DFT results

Calculations on TiMoN [C2, No. 5] with r2SCAN yield a density of states within about 0.4 eV of the Fermi level of 0.541 states/eV per atom and an energy relative to the Imma order of -5.039 meV/atom. Calculations on ordered Hf2Al0.5Ga0.5 [P4/nbm, No. 125] with LDA (VWN) yield a density of states within about 0.4 eV of the Fermi level of 0.992 states/eV per atom. With r²SCAN+rVV10, we obtain for PdNiGeSi [Pm, No. 6] a density of states within about 0.4 eV of the Fermi level of 0.271 states/eV per atom. With PBE, we obtain for HfNb3O8 [R-3m, No. 166] a density of states within about 0.4 eV of the Fermi level of 0.564 states/eV per atom. Calculations on Sr3CuFe2O6 [P4/mmm, No. 123] ((001) plane strained biaxially by +0.8%) with PBEsol yield a density of states within about 0.4 eV of the Fermi level of 0.419 states/eV per atom, a spin polarisation near the Fermi level of -59.83 %, a largest spin moment on one atom of 2.614 μB, an energy relative to the unstrained cell of 1.476 meV/atom and a mean in-plane stress, positive in tension of 1.731 GPa. With PBEsol, we obtain for CsCl-type VMn a density of states within about 0.4 eV of the Fermi level of 0.515 states/eV per atom. Calculations on RuCoCu4Al6 [P2/m] (at 6 GPa) with PW91 yield a density of states within about 0.4 eV of the Fermi level of 0.431 states/eV per atom. Calculations on lacunar spinel V4AlS8 [F-43m, No. 216] with PBE yield a density of states within about 0.4 eV of the Fermi level of 0.406 states/eV per atom and a largest spin moment on one atom of 1.207 μB. Calculations on AuAg2Cu2In7 [P2, No. 3] with PBEsol yield a density of states within about 0.4 eV of the Fermi level of 0.358 states/eV per atom. Calculations on CoNi3Si8 [Cmmm, No. 65] (biaxially strained by +1% in the (001) plane, cell otherwise fixed) with WC yield a density of states within about 0.4 eV of the Fermi level of 0.212 states/eV per atom, an energy relative to the unstrained cell of 3.086 meV/atom and a mean in-plane stress, positive in tension of 3.646 GPa. Calculations on Mo4GaSe8 [F-43m] with r2SCAN (remark: doubtful) yield a density of states within about 0.4 eV of the Fermi level of 0.351 states/eV per atom and a spin polarisation near the Fermi level of -44.68 %. With PBE, we obtain for V3AgZn8 [P4/mmm, No. 123] (remark: doubtful) a density of states within about 0.4 eV of the Fermi level of 0.566 states/eV per atom, a spin polarisation near the Fermi level of 6.42 % and a largest spin moment on one atom of 1.723 μB. With PBE+D3(BJ), we obtain for Bi2Te [P-3m1, No. 164] (lattice fixed to that of Bi2Se) a density of states within about 0.4 eV of the Fermi level of 0.450 states/eV per atom. Calculations on BaCoSO [Cmcm, No. 63] (nonmagnetic calculation) with PBEsol yield a density of states within about 0.4 eV of the Fermi level of 0.904 states/eV per atom. With LDA, we obtain for SrCaNi5Zn5 [Cmm2, No. 35] (uniaxial strain ε = +1.5% along [100]) a density of states within about 0.4 eV of the Fermi level of 0.534 states/eV per atom, an energy relative to the unstrained cell of 1.521 meV/atom and a uniaxial stress, positive in tension of 2.161 GPa. With PBEsol, we obtain for Pd5Al3 [Pbam, No. 55] (biaxially strained by +3% in the (010) plane, cell otherwise fixed) a density of states within about 0.4 eV of the Fermi level of 0.345 states/eV per atom, an energy relative to the unstrained cell of 29.14 meV/atom and a mean in-plane stress, positive in tension of 10.09 GPa.